HISS predicts that InAl9Sb10 (space group #1) has a theoretical widest gap in the density of states around EF of 1.868 eV and a theoretical ε(lowest unoccupied) − ε(highest occupied) of 1.868 eV.